{"compound": "Al3P2As", "space_group": "Imm2", "method": "LDA", "direction-averaged hole mass m_h (harmonic mean) [mₑ]": 0.309, "Voigt–Reuss–Hill shear modulus [GPa]": 44.95, "Hill Young's modulus E_H [GPa]": 114.6}
{"compound": "ScAlN2", "space_group": "C2/m", "system": "(010) plane strained biaxially by +1.6%", "method": "vdW-DF-cx", "direction-averaged hole mass m_h (harmonic mean) [mₑ]": 0.421}
{"compound": "Pb2ZrTiO6", "space_group": "Amm2", "method": "PBE", "direction-averaged hole mass m_h (harmonic mean) [mₑ]": 0.556}
{"compound": "BAlN2", "space_group": "P-4m2", "method": "LDA", "remark": "doubtful", "direction-averaged hole mass m_h (harmonic mean) [mₑ]": 0.721}
{"compound": "Na2CoSnO4", "space_group": "C2/m", "system": "(001) plane strained biaxially by -1%", "method": "PBE", "remark": "doubtful", "direction-averaged hole mass m_h (harmonic mean) [mₑ]": 4.842}
{"compound": "Ca5CdO6", "space_group": "Cm", "system": "+0.75% [100] uniaxial strain", "method": "PBE", "direction-averaged hole mass m_h (harmonic mean) [mₑ]": 1.996}
{"compound": "Mg6ZnS7", "space_group": "R-3m", "system": "-0.75% uniaxial strain along [0001]", "method": "PBE", "direction-averaged hole mass m_h (harmonic mean) [mₑ]": 0.985, "E(ε) − E(0) [meV atom⁻¹]": 0.433, "applied uniaxial stress (σ > 0 for tension) [GPa]": -0.986}
{"compound": "Zr3TiSe8", "space_group": "Pmm2", "method": "PBE", "remark": "doubtful: the gap is so narrow that the bands may be inverted", "direction-averaged hole mass m_h (harmonic mean) [mₑ]": 0.229}
{"compound": "CsRbCd2F6", "space_group": "Fm-3m", "system": "uniaxially strained by +2% along [111], zero transverse strain", "method": "RPBE", "remark": "doubtful", "direction-averaged hole mass m_h (harmonic mean) [mₑ]": 1.034}
{"compound": "W4S7Se", "space_group": "P3m1", "system": "-1% uniaxial strain along [11-20]", "method": "rev-vdW-DF2", "direction-averaged hole mass m_h (harmonic mean) [mₑ]": 0.932, "E(ε) − E(0) [meV atom⁻¹]": 1.371, "applied uniaxial stress (σ > 0 for tension) [GPa]": -2.329}
{"compound": "GeSc4Te7", "space_group": "P-3m1", "method": "LDA", "direction-averaged hole mass m_h (harmonic mean) [mₑ]": 0.344}
{"compound": "Y2InGaN4", "space_group": "R3m", "method": "revTPSS", "direction-averaged hole mass m_h (harmonic mean) [mₑ]": 0.629}
{"compound": "Cd4CCl4", "space_group": "I4/mmm", "method": "r2SCAN", "direction-averaged hole mass m_h (harmonic mean) [mₑ]": 1.443}
{"compound": "InGa2AlO6", "space_group": "R3", "method": "PBE", "direction-averaged hole mass m_h (harmonic mean) [mₑ]": 1.778}
{"compound": "scheelite SrWO4", "space_group": "I4_1/a", "system": "(001) plane strained biaxially by -1.5%", "method": "PBEsol", "direction-averaged hole mass m_h (harmonic mean) [mₑ]": 2.291, "E(ε) − E(0) [meV atom⁻¹]": 3.470, "mean in-plane normal stress in the tension-positive convention [GPa]": -2.385}
{"compound": "ilmenite-type MgSnO3", "space_group": "R-3", "method": "RPBE", "direction-averaged hole mass m_h (harmonic mean) [mₑ]": 1.937}